At the LAK on r2SCAN geometries level, an In atom (bonded to 5 O; 3.66 Å from the defect) at an O vacancy (charge +2; the missing O was bonded to 1 Ga and 2 Zn; nearest metals Zn at 2.1 Å, Ga at 2.1 Å, Zn at 2.9 Å, In at 2.9 Å and Ga at 3.1 Å) in a-InGaZnO4 (cooling rate 3 K/ps) (remark: such values missed their lab check, which had only other elements; a learned potential made the glass; includes a lasting rearrangement of the glass) shows a ¹¹⁵In NMR quadrupolar coupling parameter C_Q of 260 MHz.
According to DD-PBE0 on HSE06 geometries, F on O's site next to La on Zr's site in ZrSiO4 in I41/amd (charge +1, spin 1/2, about C1 symmetry, nucleus: Zr with 8 O at 2.05 to 2.31 Å, 2.11 Å from the atom with the most spin) (remark: the defect's images may have set the spin's place; the isotropic part lacks core polarization) has an axial hyperfine parameter b of ⁹¹Zr (defined by A∥ = a + 2b) of 0.47 MHz.
According to r2SCAN on HSE06 geometries, a lanthanum–nitrogen defect pair (La_Zr–N_O) in m-ZrO2 (charge +3, spin 1/2, on the O site with 3 Zr at a mean 2.09 Å, about C1 symmetry, nucleus: N with 2 O at 1.34 to 1.36 Å, 2 Zr at 2.54 to 2.58 Å and 1 La at 3.00 Å, part of the defect and with the most spin) has an e²Qq/h (¹⁴N) of 4.88 MHz and a spin-up minus spin-down electron count in the atom's Voronoi cell of 0.642 electrons.
According to HSE06, a Si vacancy with added 4 H near the interface of HfSiO4 on Si(001) (3.1 Å deep in Si, interface 1, top HfSiO4/Si(001) interface) (remark: one site in one model) has a net spin polarization N↑ − N↓ in charge state 0 of 0.00 μ_B.
At the r²SCAN level, a Si dangling bond (backed by two Si and one Ge, a centre of the Pb family) with Sb in place of the Si near the interface of SiO2/Si0.75Ge0.25(001) interface with the Si0.75Ge0.25 strained to Si (Si0.75Ge0.25 side of interface 1, d = 0.9 Å) (remark: one site in one model; not checked against measurements) shows a passivation reaction energy (negative if exothermic) exchanging atoms with rhombohedral Sb and Si (Fermi level at mid-gap of Si0.75Ge0.25) of -0.91 eV.
At the PBEsol level, the band of the umbrella of CH3 bonded to O (2 modes per cell) at the reacting site after the step O-Hf(OMe)3* + H2O → O-Hf(OH)(OMe)2* + MeOH (earlier: Hf(OMe)4 monomer binds at O-H and loses OMe as MeOH) on (101)-oriented alpha-cristobalite SiO2 with 4.9 Q3 Si-OH surface sites per nm² (1.6 nm² per periodic cell) (remark: not checked against measurements; the product may have lower forms; rough, from few k-points) shows an IIR per cell (in-plane, x + y) of 2.6 km/mol.
According to LAK on r2SCAN geometries, a Ga atom (bonded to 4 O at 1.81 to 1.92 Å) (the 6th highest in coupling of 6 such) in a-GaZnO (Ga:Zn = 1:1) (defect-free, melt-quenched sample 3) (remark: such values missed their lab check; a learned potential made the glass) has a ⁷¹Ga C_Q of -19.8 MHz.
According to r2SCAN+rVV10//rev-vdW-DF2, the reaction Ru(C2H5)Cp(CO)2* → Ru(cyclo[CCHCHCHCH])(C2H5)(CO)2* + H* on Ru(10-15) precovered with 4.1 C2H5 per nm² (slab cell with a surface area of 1.69 nm²) (remark: the same calculation in rev-vdW-DF2 missed its lab check on clean surfaces' barriers; the barrier may be far too high, as the path may not begin at the reactant's lowest pose; any barrier to entering the layer is left out) has an apparent activation energy relative to the gas-phase reactant of -1.94 eV.
According to rev-vdW-DF2, N adsorbed on Al/Ru-terminated RuAl(110) (1.3 N atoms per nm², energetically preferred site) (remark: this method missed its lab check on pure metals) has an energy change on dissociating gaseous NH3 into one N adatom and 3/2 H2(g) (negative if energy is released) of -0.10 eV.
At the PBEsol level, orthorhombic Pca2_1 Hf0.5Zr0.5O2:Mg (3.12% of cation sites) with compensating vacancies on 1.56% and additional uncompensated vacancies on 1.56% of the O sites (zero external stress, single Zr16Hf15MgO62 SQS cell, concerted ferroelectric switching via tetragonal geometry) (remark: the same calculation in r2SCAN+rVV10 missed its lab check; real films switch at far lower fields) shows an ideal coercive field from the steepest point of the switching energy profile, forward of 9.2 MV/cm and a backward-switching intrinsic Ec, from the steepest gradient of the energy–polarization path of 10.4 MV/cm.
At the PBEsol (partly with r2SCAN force constants) + T-matrix level, Zr on C's site in 4H-SiC in P63mc (4H polytype, quasi-cubic (k) C site, charge +2, Zr relaxed off the site) (remark: not checked against measurements; the defect's scattering is probably a little low; a charged defect's resonance can depend on the cell's size; from a small supercell, whose images affect the defect strongly) shows a lowest resonance frequency in phonon scattering from the phase shifts, including broad resonances of 2.9 THz.
According to r2SCAN with semicore states, an O atom (bonded to 1 Ga and 2 Zn at 1.83 to 1.97 Å) (the lower in coupling of 2 such) in amorphous oxide with a metal composition of In:Ga:Zn = 1:3:6 (defect-free, melt-quenched sample 8) (remark: such values missed their lab check; a learned potential made the glass) has a ¹⁷O quadrupole coupling C_Q (eQV_zz/h) of 4.18 MHz.